Crystal, Space group, System, Method, Remark, log₁₀ cv for 50% Cl trapping at 100 °C (cv in vacancies per host atom), log₁₀ cv for 50% Cl trapping at 400 °C (cv in vacancies per host atom), log₁₀ cv for 50% Cl trapping at 800 °C (cv in vacancies per host atom)
TaN (tantalum nitride), "P-62m, #189", "chlorine trapped by the tantalum vacancy, energetically most favorable Ta site", RPBE on rescaled r²SCAN geometries, "not checked against measurements; the small cell strains the interstitial, raising its energy; includes the vacancy's move to another kind of site", -45.7, -25.4, -15.9
intermetallic AuAl2, "Fm-3m, #225", chlorine trapped by the aluminum vacancy, PBEsol on rescaled r²SCAN geometries, not checked against measurements, -31.6, -17.3, -10.6
RhAl, Pm-3m, Cl trapped at a vacancy of Al, PBEsol on rescaled r²SCAN geometries, "not checked against measurements; the small cell strains the interstitial, raising its energy", -61.5, -34.2, -21.5
intermetallic ScAl, "Pm-3m, #221", chlorine trapped by the scandium vacancy, RPBE on rescaled r²SCAN geometries, not checked against measurements, -16.2, -9.6, -6.6